Within vdW-DF-cx, a (11-20) film of lanthanum nickel silicide (LaNiSi2) (about 8 Å thick (on the ordered crystal's own axes)) is found to have an electron work function of 3.45 eV.
The (110) surface of TiNbMo2 in Fm-3m (8.9 Å film) was studied in PBEsol, where its electron work function equals 4.55 eV.